compound; case; theory; remark; barium segregation energy from the film interior, negative if favorable [eV per Ba]
freestanding Hf₀.₅Zr₀.₅O₂ membrane with (100) faces and 6 cation layers, derived from the polar oIII polymorph (Pca2_1); polar c axis, alternate Hf and Zr layers, 1 × 2 in-plane cell, bare surfaces, 1 Ba-for-Hf substitution and 1 O vacancy per 51 Å² cell, dopants in the next-to-outermost cation plane at the face that had the lower vacuum level before doping; one-shot HSE06 on r²SCAN+rVV10 orbitals and geometries; "the same calculation in r2SCAN+rVV10 missed its lab check; includes a lasting rearrangement of the host"; -0.846
free-standing TiO₂(110) thin film (rutile, P42/mnm, 6 cation layers); 2×1, no adsorbates, 1 Ba_Ti + 1 V_O / 38 Å², dopants in the outermost cation layer; r²SCAN+rVV10; this method missed its lab check; -1.526